Experiment gives CaSO4 (anhydrite, Cmcm) a bulk modulus of 56.1 GPa (isotropic polycrystal average). When CaSO4 in P21/c is calculated with r2SCAN+rVV10, the bulk elastic modulus is 52 GPa.
We ran r2SCAN+U on Bi2CoPdO5 in P2/m, monoclinic and found that its magnetic moment is 0.0 μB/atom.
When a (03-1) slab of Sc12Ti5N18 in P-1, triclinic is calculated with r2SCAN, the work function φ is 2.9 eV.
When TlInF6 in R-3, rhombohedral is calculated with r2SCAN, the lightest principal electron mass is 0.50 m₀, the heaviest principal electron mass is 0.58 m₀, the electron density-of-states effective mass is 0.54 m₀, the energy separation between the CBM and the opposite-spin conduction band edge is 0.00 eV, the lowest hole effective mass in any crystal direction is 1.98 m₀ and the largest principal effective mass of holes is 3.10 m₀.
We ran r2SCAN+rVV10 on Al2BiP in I-42d, tetragonal and found that its κL along a at 300 K (BTE, r2SCAN) is 24.13 W m-1 K-1, its b-axis κl at T = 300 K obtained by solving the BTE with the r²SCAN functional is 24.13 W m-1 K-1, its phonon thermal conductivity along the c axis at 300 K from r2SCAN Boltzmann transport calculations is 20.27 W m-1 K-1, its r2SCAN BTE mean free path Λ50 at 50% thermal conductivity accumulation at 300 K is 748.4 nm, its r2SCAN-BTE orientationally averaged lattice thermal conductivity at 300 K in the isotopically pure limit is 22.84 W m-1 K-1 and its four-phonon scattering fraction for heat-carrying modes at 300 K from the Boltzmann transport equation with r2SCAN is 9.7 %.
When Cu2PuO4 in I41/a, tetragonal is calculated with r2SCAN+U, the magnetic moment is 0.0 μB/atom.
We ran r2SCAN on Ga5Al5BiSb7As2 in P1, triclinic and found that its magnetic moment is 0.0 μB/atom.
When W3B2 in Cmmm, orthorhombic is calculated with PBEsol, the bulk elastic modulus is 351 GPa.
When BiMnGaO5 in P-1, triclinic is calculated with Boltzmann equation in r2SCAN+U (remark: without scattering by spins), the κL,max/κL,min at 300 K from the r²SCAN+U phonon BTE is 1.28, the r2SCAN+U BTE phonon thermal conductivity κph in the direction of poorest heat conduction at 300 K is 3.01 W m-1 K-1 and the average lattice thermal conductivity at 300 K (r2SCAN+U) is 3.43 W m-1 K-1.
When LiTi3Pt2O in Fd-3m, cubic is calculated with r2SCAN, the bulk elastic modulus is 178 GPa.
We ran PBEsol on Sc2Ti2PN3 in P63/mmc, hexagonal and found that its magnetic moment is 0.0 μB/atom.
We ran r2SCAN, with independent particles on Ni3P in I-4 and found that its thin-film extinction coefficient (k) at λ = 193 nm is 1.56 and its film refractive index at 193 nm is 1.97.